## RhIrO4 in P21/c
r2SCAN meta-GGA results
width of the energy window where the principal components of Re ε differ in sign: 0.00 eV
chroma: 18
lightness in CIE L*a*b* colour space: 52
red–green coordinate a*: 8
CIE b*: -16
lowest plasma energy ħω_p over all polarisations: 3.03 eV

## TiNbC in R3m
r2SCAN meta-GGA results
width of the energy window where the principal components of Re ε differ in sign: 0.00 eV
chroma: 3
lightness in CIE L*a*b* colour space: 77
red–green coordinate a*: -1
CIE b*: 3
lowest plasma energy ħω_p over all polarisations: 4.21 eV

## RhSc6Te2 in P-62m
r2SCAN+rVV10 results
width of the energy window where the principal components of Re ε differ in sign: 0.00 eV
chroma: 10
lightness in CIE L*a*b* colour space: 73
red–green coordinate a*: 6
CIE b*: 8
lowest plasma energy ħω_p over all polarisations: 1.50 eV

## CsCl-type CaTl in Pm-3m
r2SCAN meta-GGA results
width of the energy window where the principal components of Re ε differ in sign: 0.00 eV
chroma: 19
lightness in CIE L*a*b* colour space: 85
red–green coordinate a*: 5
CIE b*: 18
lowest plasma energy ħω_p over all polarisations: 6.68 eV